DFT results

Mn₄MoTi (F4̄3m) by LAK (remark: doubtful: the average over energy may be far from the value at the Fermi level itself, and can even change the other way) -> density of states within about 0.2 eV of the Fermi energy 1.355 states/eV per atom
V2GaC (P63/mmc), -1% biaxial strain in the (0001) plane by r2SCAN -> density of states within about 0.2 eV of the Fermi energy 0.562 states/eV per atom, energy relative to the unstrained structure 2.454 meV atom⁻¹, average in-plane stress (σ_xx + σ_yy)/2 (tensile > 0) -3.417 GPa